Formula; Symmetry; System; Functional; Remark; Result; measured
HgZn4SeTe4; #160; substitutional Al on the Hg site (Al_Hg), 1 in 4; MACE-MPA-0 (machine-learned potential); -; ΔE_sub -0.56 eV; -
wurtzite magnesium telluride; #186; substitutional As on the Mg site (As_Mg), 1 in 18; r2SCAN; -; "total spin magnetic moment of the cell 1 Bohr magnetons; largest on-site spin moment 0.478 Bohr magnetons"; -
BaSbAs; #11; substitutional Sr on the Ba site (Sr_Ba), 1 in 8; SG4; doubtful: it includes the strain energy of another functional's geometry; ΔE_sub 0.21 eV; -
PdAuIn; #166; -; MS-B86bl; doubtful: it includes the strain energy of another functional's geometry; formation enthalpy -0.27 eV/atom; -
MoRuGe; #187; -; HSE06; doubtful: it includes the strain energy of another functional's geometry; formation enthalpy -0.20 eV/atom; -
BaCoSi; #129; neutral Ba self-interstitial (Ba_i), 24-atom cell, from the pure elements; AM05; doubtful: it includes the strain energy of another functional's geometry; formation energy E_f 2.26 eV; -
Li2BaMnV2O8; #147; neutral Li monovacancy (v_Li), 42-atom cell; B3LYP; -; "theoretical largest gap near E_F 2.345 eV; theoretical gap between the highest occupied and lowest unoccupied levels 0.598 eV; total spin magnetic moment of the cell 14 Bohr magnetons; largest on-site spin moment 4.030 Bohr magnetons"; -
Co; P6/mmm; (0001) surface, 3.2 Å film; PBEsol; -; "avg. NN distance r_NN 2.201 Å; film thickness t from the outermost nuclear positions 2.149 Å; separation of the closest pair of atoms 2.149 Å"; -
Pd2Sn4Sb; R-3m; neutral Sn-on-Sb antisite, 28-atom cell, from the pure elements; OFR2; doubtful: it includes the strain energy of another functional's geometry; formation energy E_f -0.12 eV; -
tellurium; #152; substitutional Cu impurity (Cu_Te), 1 in 27; r2SCAN; -; ΔE_sub 1.01 eV; -
Ru3Co5; Cmm2; neutral Co vacancy (next to 6 Co and 6 Ru), 32-atom cell, Ru-rich; r2SCAN+rVV10; doubtful: it includes the strain energy of another functional's geometry; formation energy E_f 2.25 eV; -
tetragonal rutile tin dioxide; -; substitutional Au on the Sn site (Au_Sn), 1 in 8; SCAN+rVV10; doubtful; theoretical largest gap near E_F 0.637 eV; SnO2 (P42/mnm): band gap 3.5 eV (n-type electrode)
BaCu3S3; #223; neutral S self-interstitial (S_i), 28-atom cell, from the pure elements; MACE-MPA-0 (machine-learned potential); -; formation energy E_f 0.56 eV; -
CaPdRhGe2; I-4m2; neutral Ca interstitial, 25-atom cell, from the pure elements; HSE06; doubtful: it includes the strain energy of another functional's geometry; formation energy E_f 3.90 eV; -
TbScGe; #139; -; PBEsol; -; "spin polarisation near the Fermi level -65.68 %; largest on-site spin moment 6.006 Bohr magnetons"; -
Sn4S4Se3Te; #8; substitutional Ga on the Sn site (Ga_Sn) (site 3 of 3), 1 in 8; HSE06; doubtful: it includes the strain energy of another functional's geometry; ΔE_sub 0.55 eV; -
GaGe2Bi; -; thin (110)-oriented layer, about 8 Å thick; r2SCAN; -; E_vac − E_F 4.35 eV; -
Ga3SiCN3; #6; neutral N antisite on the Ga site (N_Ga) (site 1 of 3), 32-atom cell; LAK; -; "total spin magnetic moment of the cell 2 Bohr magnetons; largest on-site spin moment 0.852 Bohr magnetons"; -
ZrTaIr6; P4/mmm; neutral Ir vacancy (site 1 of 2), 32-atom cell, from the pure elements; r2SCAN+SOC; -; formation energy E_f 3.22 eV; -
CaPt4Ga6; P-6m2; Al substituting for Ga (5-fold site), 1 in 18; r2SCAN+SOC; -; near-Fermi-level density of states (DOS, window half-width ≈ 0.4 eV) 0.358 states/eV per atom; -
Ba3CaRu2O9; P63/mmc; neutral O vacancy (next to 2 Ru), 30-atom cell, from the pure elements; MACE-MPA-0 (machine-learned potential); not the ground state; formation energy E_f 2.58 eV; -
HfZr2Cr2N5; #12; neutral Zr monovacancy (V_Zr), 30-atom cell, from the pure elements; HSE06; doubtful: it includes the strain energy of another functional's geometry; formation energy E_f 2.15 eV; -
Co2PtNi2; #166; -; PBEsol; -; magnetization M 1.00 μ_B/atom; -
In3AsSSe2; #31; -; SevenNet-l3i5 (machine-learned potential); -; mean atomic volume 30.6 Å³ per atom; -
TaPtCu4; #216; substitutional Ni on the Cu site (Ni_Cu), 1 in 16; r2SCAN; -; "unit-cell edge length a 6.733 Å; average of the 6 shortest interatomic distances from the doping site 2.383 Å; volume change per atom -0.305 %"; -
TaAu4; #12; -; PBEsol; -; "unit-cell edge length a 9.000 Å; lattice parameter b 4.176 Å; c lattice constant 6.357 Å"; -
Zr4AlC2Sb; #187; (11-20) surface, 6.7 Å film; SOGGA; -; near-Fermi-level density of states (DOS, window half-width ≈ 0.2 eV) 0.647 states/eV per atom; -
CaMgAg4Au; I-4m2; -; rVV10; doubtful: it includes the strain energy of another functional's geometry; formation enthalpy -0.29 eV/atom; -
Ba2IrO3; #71; (100) surface, 7.7 Å film; r2SCAN; -; "avg. NN distance r_NN 2.195 Å; film thickness t from the outermost nuclear positions 6.923 Å; separation of the closest pair of atoms 1.780 Å"; -
Rh4CuZnGa2; #123; -; PBEsol; -; near-Fermi-level density of states (DOS, window half-width ≈ 0.4 eV) 0.645 states/eV per atom; -
Hf3Ti3VN7; #160; substitutional Mo on the Hf site (Mo_Hf) (site 1 of 3), 11.1% Mo; PBEsol; doubtful: the cells may differ in a second way, such as a distortion that only some of them made, so their differences needn't come from the stated change; near-Fermi-level density of states (DOS, window half-width ≈ 0.4 eV) 0.416 states/eV per atom; -
SrCaPb; #62; substitutional Ga on the Pb site (Ga_Pb), 1 in 8; PET-OMat-S+D3(BJ) (machine-learned potential); -; ΔE_sub 0.97 eV; -